First-principles data

BaDy2CuO5 in Pnma / revPBE (remark: of the electrons alone, at long wavelengths) / real part of the refractive index 2.50 / n_max − n_min 0.487